Calculated properties

rhombohedral SnGe$_{3}$Te$_{4}$ (No. 160) | HSE06 + spin-orbit coupling | CBM effective mass 0.20 m0
trigonal RbGa(SeO$_{4}$)$_{2}$ (No. 147) | DFT-r2SCAN | CBM effective mass 0.61 m0
monoclinic C$_{8}$H$_{8}$Cu$_{2}$N$_{8}$ (No. 14) | r²SCAN+rVV10 | CBM effective mass 2.00 m0
hexagonal Sr$_{3}$TaN$_{3}$ (No. 176) | DFT-r2SCAN | CBM effective mass 1.50 m0